Computed values

- CsIn4Cl5 in I4/m: HSE06 theoretical smallest direct gap 2.984 eV
- GeSiC2 in P-6m2, at 6 GPa: HSE06+D3(BJ) theoretical smallest direct gap 2.231 eV